formula; space group; theory; lowest optical phonon at the zone centre (negative if imaginary) [cm⁻¹]; mean electronic relative permittivity; long-wavelength refractive index (mean over directions); birefringence (extraordinary less ordinary index)
GeSi₅N₈; I4̄, tetragonal; PBEsol; 219.2; 4.887; 2.211; 0.000